Computed values

An In atom (bonded to 6 O at 2.14 to 2.30 Å) in a-InGaZnO4 (cooling rate 270 K/ps) (no defects, quench #7) was studied in r2SCAN (remark: such values missed their lab check, which had only other elements; a learned potential made the glass), where its ¹¹⁵In quadrupole coupling C_Q (eQV_zz/h) equals -135 MHz and its η_Q equals 0.33.